Simulation summary

* tetragonal Ca₂Bi (space group I4/mmm, no. 139): r²SCAN+rVV10 mean phonon frequency ⟨ω⟩ for Ca atoms 147 cm^-1, mean phonon frequency ⟨ω⟩ for Bi atoms 68 cm^-1